Q: What does ωB97X-D3(BJ) give for gaseous Y(NEtMe)2(OH) (name: bis(ethylmethylamido)(hydroxo)yttrium)?
A: The Hirshfeld charge on the Y atom is 0.82 e, the Hirshfeld charge on each ethylmethylamido ligand is -0.24 e and the Hirshfeld charge on the hydroxo ligand is -0.33 e.

Q: What does ωB97X-D3(BJ) give for gaseous YCl3(NMe3) (name: trichloro(trimethylamine)yttrium)?
A: The Hirshfeld charge on the Y atom is 0.62 e, the Hirshfeld charge on each Cl atom is -0.32 e and the Hirshfeld charge on the trimethylamine ligand is 0.34 e.

Q: What does ωB97X-D3(BJ) give for gaseous Y(NMe2)3⁺ (doublet, cation of: tris(dimethylamido)yttrium)?
A: The Hirshfeld charge on the Y atom is 0.91 e, the least positive Hirshfeld charge on one dimethylamido ligand is -0.13 e, the most positive Hirshfeld charge on one dimethylamido ligand is 0.35 e, the Hirshfeld spin population on the Y atom is 0.01, the lowest Hirshfeld spin population on one dimethylamido ligand is 0.00 and the highest Hirshfeld spin population on one dimethylamido ligand is 0.95.